Computed values

Compound, Method, Remark, Result
"GeSn (6.25% Sn)/GaAsSb (62.5% Sb) heterojunction, (110) orientation, at the in-plane lattice constant of In0.325Ga0.675As", HSE06+SOC, this method failed a lab check: barrier for electrons, conduction-band offset (GaAs0.375Sb0.625 minus Ge0.9375Sn0.0625) 0.483 eV
Hg0.6875Cd0.3125Te/Zn0.375Cd0.625Te on CdTe(001), HSE06+SOC, -, conduction-band offset (Zn0.375Cd0.625Te minus Hg0.6875Cd0.3125Te) 0.932 eV; valence-band offset (Hg0.6875Cd0.3125Te minus Zn0.375Cd0.625Te) 0.265 eV; calculated band gap Eg of Hg0.6875Cd0.3125Te 0.105 eV; calculated band gap Eg of Zn0.375Cd0.625Te 1.30 eV
Ge/AlAs0.6875P0.3125 on GaAs(110), HSE06+SOC, this method failed a lab check: barrier for electrons, conduction-band offset (AlAs0.6875P0.3125 minus Ge) -0.0850 eV
"AlAsP (93.75% P)/ZnSTe (50% Te) heterojunction, (110) orientation, at the in-plane lattice constant of GaAs0.8125P0.1875", HSE06+SOC, this method failed a lab check: barrier for electrons, conduction-band offset (ZnS0.5Te0.5 minus AlAs0.0625P0.9375) 0.497 eV
"InAlAs (62.5% In)/InP heterojunction, (001) orientation, at the in-plane lattice constant of In0.5Ga0.5As", HSE06+SOC, -, conduction-band offset (InP minus In0.625Al0.375As) -0.0472 eV; valence-band offset (In0.625Al0.375As minus InP) 0.286 eV; calculated band gap Eg of In0.625Al0.375As 1.15 eV; calculated band gap Eg of InP 1.39 eV
"In0.1875Ga0.8125As0.5625P0.4375/InAlP (25% In) heterojunction, (001) orientation, at the in-plane lattice constant of GaAs", HSE06+SOC, -, conduction-band offset (In0.25Al0.75P minus In0.1875Ga0.8125As0.5625P0.4375) -0.128 eV; valence-band offset (In0.1875Ga0.8125As0.5625P0.4375 minus In0.25Al0.75P) 0.655 eV; calculated band gap Eg of In0.1875Ga0.8125As0.5625P0.4375 1.52 eV; calculated band gap Eg of In0.25Al0.75P 2.05 eV
"ZnCdTe (6.25% Zn)/MgTe heterojunction, (001) orientation, at the in-plane lattice constant of Zn0.1875Cd0.8125Te", HSE06+SOC, -, conduction-band offset (MgTe minus Zn0.0625Cd0.9375Te) 0.990 eV; valence-band offset (Zn0.0625Cd0.9375Te minus MgTe) 0.736 eV; calculated band gap Eg of Zn0.0625Cd0.9375Te 1.28 eV; calculated band gap Eg of MgTe 3.01 eV
In0.3125Ga0.6875As0.75Sb0.25/In0.25Al0.75As0.5Sb0.5 on InP(001), HSE06+SOC, -, conduction-band offset (In0.25Al0.75As0.5Sb0.5 minus In0.3125Ga0.6875As0.75Sb0.25) 0.813 eV; valence-band offset (In0.3125Ga0.6875As0.75Sb0.25 minus In0.25Al0.75As0.5Sb0.5) 0.137 eV; calculated band gap Eg of In0.3125Ga0.6875As0.75Sb0.25 0.495 eV; calculated band gap Eg of In0.25Al0.75As0.5Sb0.5 1.44 eV